1. monoclinic Cu3Al5 (C2/m), (100) surface, 9.2-Å-thick slab: AM05 (remark: doubtful: it includes the strain energy of another functional's geometry) surface energy per unit area 1.37 J m⁻²
2. Ag2GaAl4 (R-3m), (11-20) surface, 7.5 Å film: SevenNet-0 (machine-learned potential) surface energy per unit area 0.66 J m⁻²
3. ThAsS (P4/nmm), (100) surface, 9.9 Å film: TM (remark: doubtful: it includes the strain energy of another functional's geometry) surface energy per unit area 1.27 J m⁻²
4. GaAlSb2 (I-42d), (110) surface, 13.0 Å film: PET-OMAD-S+D3(BJ) (machine-learned potential) surface energy per unit area 0.82 J m⁻²
5. HgZn2Se2Te (P3m1), (11-20) surface, 8.4 Å film: DFT (LDA) (remark: doubtful: it includes the strain energy of another functional's geometry) surface energy per unit area 0.35 J m⁻²
6. Y2C electride (R-3m), (11-20) surface, 10.7 Å film: DFT-r2SCAN surface energy per unit area 1.38 J m⁻²
7. tetragonal ScZrInGa (P4mm), (110) surface, 8.7-Å-thick slab: DFT-r2SCAN surface energy per unit area 1.20 J m⁻²
8. orthorhombic BaIrIn2 (Cmcm), (001) surface, 4.0-Å-thick slab: MACE-MPA-0 (machine-learned potential) surface energy per unit area 0.68 J m⁻²
9. tetragonal BaCaGa (P4/nmm), (101) surface, 12.9-Å-thick slab: MACE-MPA-0 (machine-learned potential) surface energy per unit area 0.42 J m⁻²
10. orthorhombic MnFe3Co (Imm2), (110) surface, 4.0-Å-thick slab: PET-OMat-S (machine-learned potential) surface energy per unit area 2.38 J m⁻²
11. IrAu2Zn5 (I4/mmm), (100) surface, 6.0 Å film: MACE-MPA-0 (machine-learned potential) (remark: doubtful: the cells may differ in a second way, such as a distortion that only some of them made, so their differences needn't come from the stated change) surface energy per unit area 1.03 J m⁻²
12. tetragonal LaRu2SiAs (I4mm), (100) surface, 10.5-Å-thick slab: r2SCAN+SOC (remark: doubtful: it includes the strain energy of another functional's geometry) surface energy per unit area 1.82 J m⁻²
13. B1 zinc oxide, (110) surface, 4.5-Å-thick slab: rigid-ion Morse (force field) surface energy per unit area 1.98 J m⁻²
14. orthorhombic WNiSi (Pnma), (001) surface, 10.4-Å-thick slab: DFT-PBEsol surface energy per unit area 2.92 J m⁻²
15. rhombohedral Mg2Ga (R32), (10-10) surface, 7.7-Å-thick slab: DFT-PBEsol surface energy per unit area 0.74 J m⁻²
16. tetragonal Pt4Pd4Zn (I4/mmm), (110) surface, 5.8-Å-thick slab: WC (remark: doubtful: it includes the strain energy of another functional's geometry) surface energy per unit area 1.94 J m⁻²